| Compound | System | Theory | Result |
|---|---|---|---|
| isolated neutral F–Zr atom pair | lowest unrestricted SCF solution located | scalar-relativistic r²SCAN | expectation value of the S² operator with the atoms 1.6 Å apart 3.75 |
| an isolated pair of neutral N and Lu atoms | lowest electronic state found, spin-unrestricted | scalar-relativistic r²SCAN | expectation value of the S² operator with the atoms 1.1 Å apart 0.67; expectation value of the S² operator with the atoms 1.2 Å apart 0.74; expectation value of the S² operator with the atoms 1.3 Å apart 2.00; expectation value of the S² operator with the atoms 1.4 Å apart 2.00; expectation value of the S² operator with the atoms 1.5 Å apart 0.32; expectation value of the S² operator with the atoms 1.6 Å apart 0.45 |